DFT results

## perovskite SrTiO3 with 1 In for Ti and 1 Nb for Ti in 4 formula units, lowest arrangement found, stress-free, space group P1, pseudocubic axes a ≤ b ≤ c, single domain at 0 K and fixed strain
DFT (PBEsol) results
remark: the same calculation in r2SCAN+rVV10 missed its lab check; functionals disagree on how polar it is; the cell is polar, so this may be a frozen ferroelectric's response; omits the quantum motion that keeps real SrTiO3 non-polar
smallest principal component of the static permittivity tensor: 50.0
principal static dielectric constant ε_2 (ε_1 ≤ ε_2 ≤ ε_3): 64.9
static dielectric constant ε_s (largest principal component): 110

## a (100) superlattice of rutile TiO2 and SiO2, 1 and 1 cation planes in turn, stress-free, space group Cmmm, the ideal rutile cell's axes, single domain at 0 K and fixed strain
DFT-LDA results
remark: the same calculation in r2SCAN+rVV10 missed its lab check; undoped rutile TiO2 comes out much too soft
smallest principal component of the static permittivity tensor: 19.0
principal static dielectric constant ε_2 (ε_1 ≤ ε_2 ≤ ε_3): 31.2
static dielectric constant ε_s (largest principal component): 207

## (In + Ta)-doped rutile TiO2 (8-f.u. cell, Ti sites substituted with 1 In and 1 Ta), lowest-energy configuration found, relaxed to zero stress, space group P1, ideal rutile axes with a ≤ b, single domain at 0 K and constant strain
DFT (PBEsol) results
remark: the same calculation in r2SCAN+rVV10 missed its lab check; functionals give different space groups; the cell is polar, so this may be a frozen ferroelectric's response; undoped rutile TiO2 comes out much too soft
smallest principal component of the static permittivity tensor: 110
principal static dielectric constant ε_2 (ε_1 ≤ ε_2 ≤ ε_3): 126
static dielectric constant ε_s (largest principal component): 253

## (110)-stacked superlattice of MgO and BeO, both in the sodium chloride structure, 2 and 1 cation planes in turn, stress-free, space group P21/m, pseudocubic axes a ≤ b, single domain at 0 K and fixed strain
DFT (PBEsol) results
remark: not checked against measurements; r2SCAN+rVV10 misses the rise in permittivity seen in real (Be,Mg)O films
smallest principal component of the static permittivity tensor: 7.83
principal static dielectric constant ε_2 (ε_1 ≤ ε_2 ≤ ε_3): 8.64
static dielectric constant ε_s (largest principal component): 11.7

## a (001) superlattice of rutile TiO2 and GeO2, 5 and 1 cation planes in turn, stress-free, space group C2/m, the ideal rutile cell's axes a ≤ b, single domain at 0 K and fixed strain
r2SCAN+rVV10 with PBEsol's Born charges and ε∞ results
remark: this method missed its lab check; undoped rutile TiO2 comes out much too soft
smallest principal component of the static permittivity tensor: 128
principal static dielectric constant ε_2 (ε_1 ≤ ε_2 ≤ ε_3): 131
static dielectric constant ε_s (largest principal component): 162

## anatase cell of 8 TiO2 units with 1 of its titanium atoms replaced by cerium, stress-free, space group Cmm2, the ideal anatase cell's axes a ≤ b, single domain at 0 K and fixed strain
r2SCAN+rVV10 with PBEsol's Born charges and ε∞ results
remark: this method missed its lab check; a very soft mode makes the permittivity uncertain along one axis; functionals give different space groups; the cell is polar, so this may be a frozen ferroelectric's response
smallest principal component of the static permittivity tensor: 25.2
principal static dielectric constant ε_2 (ε_1 ≤ ε_2 ≤ ε_3): 111
static dielectric constant ε_s (largest principal component): 228

## perovskite (SrTiO3)_8 cell with Zn occupying 1 and Ta occupying 2 of the Ti positions, lowest-energy config. found, stress = 0, SG P1, pseudocubic a ≤ b ≤ c, single domain, 0 K, const. strain
DFT (PBEsol) results
remark: the same calculation in r2SCAN+rVV10 missed its lab check; a very soft mode makes the permittivity uncertain along one axis; the cell is polar, so this may be a frozen ferroelectric's response; omits the quantum motion that keeps real SrTiO3 non-polar
smallest principal component of the static permittivity tensor: 68.0
principal static dielectric constant ε_2 (ε_1 ≤ ε_2 ≤ ε_3): 195
static dielectric constant ε_s (largest principal component): 257

## Ba-doped SrTiO3 perovskite (1 Ba replacing Sr per 4 f.u.), (111) film at +2% biaxial strain, space group Pm, pseudocubic axes a ≤ b ≤ c, single domain at 0 K and fixed strain
r2SCAN+rVV10 with PBEsol's Born charges and ε∞ results
remark: this method missed its lab check; for one orientation of the dopants; the cell is polar, so this may be a frozen ferroelectric's response; omits the quantum motion that keeps real SrTiO3 non-polar
smallest principal component of the static permittivity tensor: 43.7
principal static dielectric constant ε_2 (ε_1 ≤ ε_2 ≤ ε_3): 71.1
static dielectric constant ε_s (largest principal component): 122

## LaLuO3 in its perovskite form, biaxially strained (001) film, ε = 0%, Pnma structure, a_pc ≤ b_pc, single domain, clamped (constant strain), T = 0 K
DFT-LDA results
remark: not checked against measurements
smallest principal component of the static permittivity tensor: 25.2
principal static dielectric constant ε_2 (ε_1 ≤ ε_2 ≤ ε_3): 28.6
static dielectric constant ε_s (largest principal component): 34.1

## rock-salt MgO with 4 Be for Mg in 16 formula units, one quasi-random cell, (111) film at -1% biaxial strain, space group P1, pseudocubic axes a ≤ b ≤ c, single domain at 0 K and fixed strain
DFT (PBEsol) results
remark: the same calculation in r2SCAN+rVV10 missed its lab check; for one orientation of the dopants; r2SCAN+rVV10 misses the rise in permittivity seen in real (Be,Mg)O films
smallest principal component of the static permittivity tensor: 8.93
principal static dielectric constant ε_2 (ε_1 ≤ ε_2 ≤ ε_3): 9.36
static dielectric constant ε_s (largest principal component): 12.0

## rutile TiO2 with 2 Sc for Ti and 1 O vacancy in 8 formula units, lowest arrangement found, (110) film clamped to the lattice of RuO2, space group Imm2, the ideal rutile cell's axes a ≤ b, single domain at 0 K and fixed strain
DFT-LDA results
remark: the same calculation in r2SCAN+rVV10 missed its lab check; for one orientation of the dopants; undoped rutile TiO2 comes out much too soft
smallest principal component of the static permittivity tensor: 19.2
principal static dielectric constant ε_2 (ε_1 ≤ ε_2 ≤ ε_3): 36.1
static dielectric constant ε_s (largest principal component): 42.9

## rutile-type TiO2–HfO2 superlattice with (001) interfaces, 1 and 1 cation planes in turn, stress-free, space group Cmm2, the ideal rutile cell's axes a ≤ b, single domain at 0 K and fixed strain
r2SCAN+rVV10 with PBEsol's Born charges and ε∞ results
remark: this method missed its lab check; the cell is polar, so this may be a frozen ferroelectric's response; undoped rutile TiO2 comes out much too soft
smallest principal component of the static permittivity tensor: 30.3
principal static dielectric constant ε_2 (ε_1 ≤ ε_2 ≤ ε_3): 34.0
static dielectric constant ε_s (largest principal component): 38.4

## rutile TiO2 with 1 Ti replaced by Ga and 1 interstitial hydrogen in a supercell of 8 formula units, lowest-energy configuration found, relaxed to zero stress, space group P1, ideal rutile axes with a ≤ b, single domain at 0 K and constant strain
DFT (PBEsol) results
remark: the same calculation in r2SCAN+rVV10 missed its lab check; a very soft mode makes the permittivity uncertain along one axis; the cell is polar, so this may be a frozen ferroelectric's response; undoped rutile TiO2 comes out much too soft
smallest principal component of the static permittivity tensor: 86.8
principal static dielectric constant ε_2 (ε_1 ≤ ε_2 ≤ ε_3): 212
static dielectric constant ε_s (largest principal component): 550

## Ca-doped anatase TiO2 with 2 Ca substituting for Ti and 2 oxygen vacancies per 8 formula units, lowest-energy arrangement identified, zero stress, space group P-1, ideal anatase setting with a ≤ b, monodomain, clamped (constant-strain) response at 0 K
DFT-LDA results
remark: the same calculation in r2SCAN+rVV10 missed its lab check; the anatase cell is probably only metastable; the anatase cell is partly reconstructed
smallest principal component of the static permittivity tensor: 10.7
principal static dielectric constant ε_2 (ε_1 ≤ ε_2 ≤ ε_3): 12.6
static dielectric constant ε_s (largest principal component): 16.0

## perovskite SrTiO3 with 1 Hf for Ti in 4 formula units, (111) film clamped to the lattice of SrRuO3, space group P1, pseudocubic axes a ≤ b ≤ c, single domain at 0 K and fixed strain
r2SCAN+rVV10 with PBEsol's Born charges and ε∞ results
remark: this method missed its lab check; a very soft mode makes the permittivity uncertain normal to the film; functionals disagree over twofold along one direction; for one orientation of the dopants; the cell is polar, so this may be a frozen ferroelectric's response; omits the quantum motion that keeps real SrTiO3 non-polar
smallest principal component of the static permittivity tensor: 54.1
principal static dielectric constant ε_2 (ε_1 ≤ ε_2 ≤ ε_3): 351
static dielectric constant ε_s (largest principal component): 770

## TiO2 in the rutile structure, (111) film at 25% of the full misfit strain on WO2, space group C2/c, ideal rutile axes with a ≤ b, single domain, T = 0 K, constant strain
DFT (PBEsol) results
remark: the same calculation in r2SCAN+rVV10 missed its lab check; undoped rutile TiO2 comes out much too soft
smallest principal component of the static permittivity tensor: 146
principal static dielectric constant ε_2 (ε_1 ≤ ε_2 ≤ ε_3): 202
static dielectric constant ε_s (largest principal component): 510